* c-elemental silicon, C$_{Si}$-H$_{i}$ associate, total spin moment of 0 μB in the +1 charge state and 1 μB in the 0 charge state: r²SCAN (remark: other motions may carry the capture; one charge would lose its carrier to a band; such barriers missed their lab check, and real ones can be far lower) Marcus capture barrier (electron capture at charge +1) 1.66 eV
* monoclinic HfO2 (P21/c), Ir on Hf's site, net spin 0 μB at charge +1 and 1 μB at charge 0: HSE06 (remark: the spin is unsure; a lower electronic state was found; such barriers missed their lab check, and real ones can be far lower) Marcus capture barrier (electron capture at charge +1) 1.24 eV